V$_2$SiO$_4$ (space group Pnma) | r2SCAN | volume per atom 10.9 Å³/atom
Ru$_3$AlSb$_4$ (space group P2/m), no spin | r²SCAN+rVV10 | calculated E$_{gap}$ 0.00 eV
Ca4Y2Mn3Al9 (space group C2/m) | r2SCAN | magnetization M 0.00 μB per atom
FeScAlCrTe$_6$ (space group P$\bar{1}$) | r²SCAN+rVV10 | largest local moment 3.16 μB | magnetization 0.00 T | magnitude of the spin polarisation of the Fermi-level density of states 0.00 % | energy of the lowest non-ferromagnetic order relative to the ferromagnetic state -77 meV per magnetic atom
Fe$_2$ZrO$_5$ (space group Cmcm) | r²SCAN+U | crystallographic density D$_x$ 4.73 g cm⁻³
MgSnSe (space group P3m1) | r²SCAN+rVV10 | volume per atom 29.0 Å³/atom
CdIn2S4 (space group Fd-3m) | r2SCAN | enthalpy of formation -0.82 eV per atom
basic lead chromate (space group C2/m), (001)-oriented surface, no spin | r²SCAN+rVV10 | γ$_{surf}$ 0.46 J m-2
Fe$_6$CN$_3$ (space group P1) | r2SCAN | magnetization M 0.03 μB per atom
Sr$_3$BiO$_5$ (space group P1) | r2SCAN | crystallographic density D$_x$ 5.66 g cm⁻³ | atomization energy per atom 4.78 eV per atom
ReMnGe2 (space group P63/mmc) | r2SCAN | volume per atom 14.9 Å³/atom
MnF4 (space group I41md) | r²SCAN+U | average discharge voltage to a 1.5 V cutoff vs. Li metal 3.32 V | lithium storage capacity with a lower cutoff voltage of 1.5 V 819 mAh/g | volume change on Li uptake down to 1.5 V 37 %
Cs$_3$K$_7$BaSb$_4$ (space group R3m) | HSE06 | calculated minimum direct energy gap 1.41 eV
LiAgSn$_2$F$_{10}$·2H$_2$O (space group P1) | r2SCAN | magnetization M 0.00 μB per atom
vanadium(V) oxide (space group P4/n), element: Li | r2SCAN | mean lithium binding energy at interstitial sites 3.52 eV | average Li intercalation voltage 3.52 V | relative volume change on filling with lithium 8.0 % | inserted Li per f.u. 0.5 | energy above competing phases after full Li insertion 20 meV/atom
Cd$_3$InCr$_8$AsSe$_3$S$_{12}$ (space group Pm), (001)-oriented surface | r2SCAN (remark: may be polar) | γ$_{surf}$ 0.75 J m-2
Li$_8$Mn$_3$GeO$_9$ (space group P31m) | r²SCAN+U | energy gain of the lowest magnetic state found (collinear or noncollinear) over the trial's own order 19.0 meV per magnetic atom | noncollinear stabilization energy with the crystal structure held fixed 20.6 meV per magnetic atom | angle between the nearest non-collinear spins 120 degrees | energy lowering from the most stable collinear to a non-collinear spin structure 16.7 meV per magnetic atom | energy gain of noncoplanar order over the lowest coplanar or collinear state 0.0 meV per magnetic atom | stabilisation of the most favourable collinear or non-collinear magnetic structure with respect to FM 184 meV per magnetic atom
CrNb15O13 (space group P4/mmm) | r2SCAN | shear elastic modulus 127 GPa | Young's modulus E 323 GPa
Mg6As (space group C2/m) | r2SCAN | volume per atom 22.1 Å³/atom
4H-silicon carbide | AFQMC on cohesion (with the RPA's size correction) | AFQMC cohesive energy 6.47 eV per atom | correlation share of E$_{coh}$ 31 %; vs observed: SiC (phase not stated): cohesive energy 6.115 eV per atom
rhombohedral antimony | r²SCAN+D4 | crystallographic density D$_x$ 6.56 g cm⁻³ | signed distance to the hull of all other phases (positive above) 3 meV/atom | N(E$_F$) 0.07 per eV per atom; vs observed: density 6.62 g/cm³ (trigonal, 293 K)
LiB2C5N (space group Pnma) | SCAN | crystallographic density D$_x$ 2.16 g cm⁻³
LaNiSn (space group Pnma) | r2SCAN | volume per atom 22.4 Å³/atom
GeTc$_2$O$_6$ (space group P$\bar{3}$1m), (11$\bar{2}$2)-oriented surface | r2SCAN | γ$_{surf}$ 1.43 J m-2
CuCd$_4$O$_5$ (space group P2$_1$/c) | r²SCAN+U | enthalpy of formation -1.17 eV per atom
PtAu$_2$ZrO$_5$ (space group Pnma) | r2SCAN | crystallographic density D$_x$ 10.52 g cm⁻³ | signed distance to the hull of all other phases (positive above) 64 meV/atom | atomization energy per atom 5.02 eV per atom
Zn$_2$(SeO$_3$)(SeO$_4$) (space group P1), (1$\bar{1}$0)-oriented surface | r2SCAN | γ$_{surf}$ 0.48 J m-2
CaIr$_2$O$_5$ (space group Pm) | r2SCAN (remark: the magnetic order is undecided) | largest local moment 0.59 μB | magnetization 0.02 T | magnitude of the spin polarisation of the Fermi-level density of states 14 % | energy of the lowest non-ferromagnetic order relative to the ferromagnetic state -1 meV per magnetic atom
BaY$_3$InSi$_2$ (space group Pmmn) | r2SCAN | volume per atom 28.5 Å³/atom
ZnFeScO$_4$ (space group P4$_1$22) | r²SCAN+U | volume per atom 11.3 Å³/atom
Hf$_{12}$Re$_3$Ir$_{49}$ (space group Fm$\bar{3}$m) | HSE06 | calculated E$_{gap}$ 0.00 eV
Mn$_2$Ir$_4$Al$_3$ (space group I4/mmm) | r2SCAN | crystallographic density D$_x$ 12.99 g cm⁻³ | atomization energy per atom 5.91 eV per atom | N(E$_F$) 0.139 per eV per atom